Computed values

Formula, Case, Method, Remark, Result
Ga₂O₃ in the amorphous phase, "108 O atoms, quenched, defect-free, sample ID 2", LAK on r2SCAN geometries, such values missed their lab check; a learned potential made the glass, mean absolute ¹⁷O quadrupolar coupling constant C_Q over all sites 4.68 MHz; ⟨abs(C_Q)⟩ of ¹⁷O over the 3 sites with 2 metal–O bonds each 5.09 MHz; ⟨abs(C_Q)⟩ of ¹⁷O over the 93 sites with 3 metal–O bonds each 4.96 MHz; ⟨abs(C_Q)⟩ of ¹⁷O over the 12 sites with 4 metal–O bonds each 2.38 MHz
amorphous 4:2:3 indium-gallium-zinc oxide, "96 O atoms, quenched, defect-free, sample ID 5", HSE06 on r2SCAN geometries, such values missed their lab check; a learned potential made the glass, mean absolute ¹⁷O quadrupolar coupling constant C_Q over all sites 3.52 MHz; ⟨abs(C_Q)⟩ of ¹⁷O over the 42 sites with 3 metal–O bonds each 4.79 MHz; ⟨abs(C_Q)⟩ of ¹⁷O over the 53 sites with 4 metal–O bonds each 2.54 MHz
In₂O₃ in the amorphous phase, free of defects, r2SCAN with semicore states, such values missed their lab check; a learned potential made the glass, average absolute oxygen-17 quadrupole coupling constant C_Q (mean of 4 quenched samples) 3.09 MHz; mean absolute ¹⁷O quadrupolar coupling constant C_Q (minimum of 4 quenched samples) 2.92 MHz; mean absolute ¹⁷O quadrupolar coupling constant C_Q (maximum of 4 quenched samples) 3.30 MHz; scatter (1σ) of the mean size of the quadrupole coupling C_Q of ¹⁷O (over 4 quenched samples) 0.16 MHz
amorphous InGaZnO₄ generated with a cooling rate of 270 K/ps, "96 O atoms, quenched, defect-free, sample ID 6", r²SCAN, such values missed their lab check; a learned potential made the glass, mean absolute ¹⁷O quadrupolar coupling constant C_Q over all sites 3.80 MHz; ⟨abs(C_Q)⟩ of ¹⁷O over the 48 sites with 3 metal–O bonds each 4.77 MHz; ⟨abs(C_Q)⟩ of ¹⁷O over the 47 sites with 4 metal–O bonds each 2.79 MHz
amorphous 2:2:1 indium-gallium-zinc oxide, "98 O atoms, quenched, defect-free, sample ID 6", r²SCAN, such values missed their lab check; a learned potential made the glass, mean absolute ¹⁷O quadrupolar coupling constant C_Q over all sites 4.12 MHz; ⟨abs(C_Q)⟩ of ¹⁷O over the 60 sites with 3 metal–O bonds each 4.73 MHz; ⟨abs(C_Q)⟩ of ¹⁷O over the 38 sites with 4 metal–O bonds each 3.16 MHz
amorphous 1:1:2 indium-gallium-zinc oxide, "90 O atoms, quenched, defect-free, sample ID 3", LAK on r2SCAN geometries, such values missed their lab check; a learned potential made the glass, mean absolute ¹⁷O quadrupolar coupling constant C_Q over all sites 3.09 MHz; ⟨abs(C_Q)⟩ of ¹⁷O over the 35 sites with 3 metal–O bonds each 4.15 MHz; ⟨abs(C_Q)⟩ of ¹⁷O over the 55 sites with 4 metal–O bonds each 2.41 MHz
amorphous 10:1:1 indium-gallium-zinc oxide, free of defects, HSE06 on r2SCAN geometries, such values missed their lab check; a learned potential made the glass, average absolute oxygen-17 quadrupole coupling constant C_Q (mean of 4 quenched samples) 3.21 MHz; mean absolute ¹⁷O quadrupolar coupling constant C_Q (minimum of 4 quenched samples) 3.09 MHz; mean absolute ¹⁷O quadrupolar coupling constant C_Q (maximum of 4 quenched samples) 3.32 MHz; scatter (1σ) of the mean size of the quadrupole coupling C_Q of ¹⁷O (over 4 quenched samples) 0.09 MHz; mean size of the quadrupole coupling C_Q of ⁶⁷Zn (mean over 4 quenched samples) 21.7 MHz; mean size of the quadrupole coupling C_Q of ⁶⁷Zn (lowest of 4 quenched samples) 16.3 MHz
amorphous In-Ga-Zn oxide (In:Ga:Zn = 3:1:1), "98 O atoms, defect-free, quenched sample 4", LAK on r2SCAN geometries, such values missed their lab check; a learned potential made the glass, mean absolute ¹⁷O quadrupolar coupling constant C_Q over all sites 3.12 MHz; ⟨abs(C_Q)⟩ of ¹⁷O over the 42 sites with 3 metal–O bonds each 4.10 MHz; ⟨abs(C_Q)⟩ of ¹⁷O over the 56 sites with 4 metal–O bonds each 2.39 MHz
amorphous 1:3:2 indium-gallium-zinc oxide, "96 O atoms, quenched, defect-free, sample ID 4", r2SCAN with semicore states, such values missed their lab check; a learned potential made the glass, mean absolute ¹⁷O quadrupolar coupling constant C_Q over all sites 4.43 MHz; ⟨abs(C_Q)⟩ of ¹⁷O over the 69 sites with 3 metal–O bonds each 5.12 MHz; ⟨abs(C_Q)⟩ of ¹⁷O over the 27 sites with 4 metal–O bonds each 2.67 MHz
amorphous In-Zn-O with In:Zn = 1:1, "90 O atoms, quenched, defect-free, sample ID 4", LAK on r2SCAN geometries, such values missed their lab check; a learned potential made the glass, mean absolute ¹⁷O quadrupolar coupling constant C_Q over all sites 2.41 MHz; ⟨abs(C_Q)⟩ of ¹⁷O over the 13 sites with 3 metal–O bonds each 3.83 MHz; ⟨abs(C_Q)⟩ of ¹⁷O over the 73 sites with 4 metal–O bonds each 2.17 MHz; ⟨abs(C_Q)⟩ of ¹⁷O over the 4 sites with 5 metal–O bonds each 2.17 MHz
amorphous 1:1:4 indium-gallium-zinc oxide, "84 O atoms, quenched, defect-free, sample ID 1", LAK on r2SCAN geometries, such values missed their lab check; a learned potential made the glass, mean absolute ¹⁷O quadrupolar coupling constant C_Q over all sites 2.93 MHz; ⟨abs(C_Q)⟩ of ¹⁷O over the 26 sites with 3 metal–O bonds each 4.20 MHz; ⟨abs(C_Q)⟩ of ¹⁷O over the 58 sites with 4 metal–O bonds each 2.36 MHz
amorphous 5:1:3 indium-gallium-zinc oxide, "96 O atoms, quenched, defect-free, sample ID 2", HSE06 on r2SCAN geometries, such values missed their lab check; a learned potential made the glass, mean absolute ¹⁷O quadrupolar coupling constant C_Q over all sites 3.26 MHz; ⟨abs(C_Q)⟩ of ¹⁷O over the 31 sites with 3 metal–O bonds each 4.79 MHz; ⟨abs(C_Q)⟩ of ¹⁷O over the 61 sites with 4 metal–O bonds each 2.58 MHz; ⟨abs(C_Q)⟩ of ¹⁷O over the 4 sites with 5 metal–O bonds each 1.82 MHz